| formula | symmetry | system | method | remark | result |
|---|---|---|---|---|---|
| RuNiAl2 | P4/mmm | (001)-plane biaxial strain: -3%, cell clamped out of plane | PET-OMat-S (machine-learned potential) | - | wavenumber of the lowest-lying optical phonon at the Brillouin zone centre (negative if imaginary) 184.0 1/cm |
| ordered Ge0.25Si0.75O2 | C2 | biaxial ε_∥ = +1%, (100) plane | HSE06@PBE | - | calculated electronic band gap 6.92 eV |
| MgNbPBr | Pmm2 | - | WC | doubtful: it includes the strain energy of another functional's geometry | E_form -0.16 eV atom⁻¹ |
| Si3C | R3m | -3% axial strain in the [1-100] direction | GFN1-xTB (tight binding) | - | V/N 16.0 Å³/atom |
| Sn3Si5 | Cmm2 | +2% uniaxial strain along [100], other dimensions held | LDA | - | energy relative to the unstrained structure 3.808 meV per atom; stress along the uniaxial loading direction (positive for tension) 2.526 GPa |
| GaAlN2 | Pmc21 | - | HSE06@PBE | - | calculated smallest direct gap 4.562 eV |
| LiSbSe2 | R-3m | - | SevenNet-0 (machine-learned potential) | - | G_VRH 16.84 GPa; Young's modulus E in the Hill approximation 44.00 GPa; elastic modulus C11 67.38 GPa; elastic modulus C12 29.69 GPa; elastic modulus C13 25.87 GPa; elastic modulus C33 49.18 GPa |
| CsI | Fm-3m | biaxial ε_∥ = -1.5%, (001) plane | PBE+D3(BJ)+SOC | - | wavenumber of the lowest-lying optical phonon at the Brillouin zone centre (negative if imaginary) 62.06 1/cm |